C10H9N3 in P-1, triclinic was studied in DD-RSH-CAM, where its theoretical E_gap equals 5.20 eV.
Within HSE06, VAgI4 in C2, monoclinic is found to have a theoretical E_gap of 2.47 eV.